Compound	System	Functional	Remark	Stable charge across the gap of amorphous Si3N4 [e]
Si dangling bond (backed by three N) with added H near the interface of SiO2 on Si3N4 (model 2)	z = 5.4 Å into amorphous Si3N4, with z = 0 at interface 1	HISS	one site in one model; shallow levels aren't counted; a lower structure may be missing	0.00